First-principles data

With r2SCAN+rVV10 with HSE06 band edges, we obtain for F-43m CdSe(110) on R-3m RbTbSe2(10-14) (remark: 4f levels left out) a valence band offset E_v(CdSe) − E_v(RbTbSe2) of -0.0236 eV and a conduction band offset E_c(CdSe) − E_c(RbTbSe2) of -1.17 eV. With r2SCAN+rVV10 with HSE06 band edges, we obtain for Fm-3m KCl(100) on I4/mmm Ca4As2O(001) a valence band offset E_v(KCl) − E_v(Ca4As2O) of -4.38 eV and a conduction band offset E_c(KCl) − E_c(Ca4As2O) of 0.353 eV. Calculations on the cubic CuI(110)/tetragonal CuAlS2(110) interface with r2SCAN+rVV10 with HSE06 band edges yield a valence band offset E_v(CuI) − E_v(CuAlS2) of 0.304 eV and a conduction band offset E_c(CuI) − E_c(CuAlS2) of -0.276 eV. With r2SCAN+rVV10 with HSE06 band edges, we obtain for the monoclinic V2O5(001)/hexagonal MoTe2(0001) interface a valence band offset E_v(V2O5) − E_v(MoTe2) of -2.23 eV and a conduction band offset E_c(V2O5) − E_c(MoTe2) of -0.608 eV. Calculations on the hexagonal MoSe2(0001)/hexagonal WSe2(0001) interface with r2SCAN+rVV10 with HSE06 band edges yield a valence band offset E_v(MoSe2) − E_v(WSe2) of -0.168 eV and a conduction band offset E_c(MoSe2) − E_c(WSe2) of -0.182 eV. In experiments on the interface of WSe2 with MoSe2, the valence band offset is 300 meV (WSe2's edge is the higher, monolayer heterobilayer, valence band edge at K, sub-micrometer ARPES). Calculations on the antiperovskite K3OI(100)/cubic ZrO2(110) interface with r2SCAN+rVV10 with HSE06 band edges yield a valence band offset E_v(K3OI) − E_v(ZrO2) of 0.424 eV and a conduction band offset E_c(K3OI) − E_c(ZrO2) of -2.22 eV. With r2SCAN+rVV10 with HSE06 band edges, we obtain for the trigonal MgBr2(0001)/cubic CeO2(111) interface a valence band offset E_v(MgBr2) − E_v(CeO2) of -1.12 eV and a conduction band offset E_c(MgBr2) − E_c(CeO2) of 0.860 eV. With r2SCAN+rVV10 with HSE06 band edges, we obtain for the rock-salt MgO(100)/hexagonal LiO(10-10) interface a valence band offset E_v(MgO) − E_v(LiO) of -0.452 eV and a conduction band offset E_c(MgO) − E_c(LiO) of 1.88 eV. With r2SCAN+rVV10 with HSE06 band edges, we obtain for the cubic RbF(100)/cubic RbH(100) interface a valence band offset E_v(RbF) − E_v(RbH) of -3.56 eV and a conduction band offset E_c(RbF) − E_c(RbH) of 0.278 eV. Calculations on the cubic BAs(110)/cubic Sc2O3(100) interface, coincidence cell 2 with r2SCAN+rVV10 with HSE06 band edges yield a valence band offset E_v(BAs) − E_v(Sc2O3) of 3.49 eV and a conduction band offset E_c(BAs) − E_c(Sc2O3) of -0.442 eV. Calculations on the c-BN(110)/cubic C(111) interface, coincidence cell 3 with r2SCAN+rVV10 with HSE06 band edges yield a valence band offset E_v(BN) − E_v(C) of -1.48 eV and a conduction band offset E_c(BN) − E_c(C) of -0.993 eV. Calculations on the hexagonal CuI(10-10)/monoclinic Bi2Se3O10(100) interface with r2SCAN+rVV10 with HSE06 band edges yield a valence band offset E_v(CuI) − E_v(Bi2Se3O10) of 3.90 eV and a conduction band offset E_c(CuI) − E_c(Bi2Se3O10) of 1.80 eV.